Computed values

compound, theory, r(Zr–F) of the reacting bond in the first reactant [angstrom], Mayer bond order (MBO) of the reactive Zr–F bond in the first reactant, Hirshfeld charge of Zr in the first reactant [e], length of the hydrogen–nitrogen bond that reacts in the second reactant [angstrom], Mayer bond order of the reacting H-N bond in the second reactant
reaction of Zr(NH2)F3 with NH3 to form Zr(NH2)2F2 and HF in the gas phase, ωB97X-D3(BJ), 1.91, 0.90, 0.97, 1.01, 1.00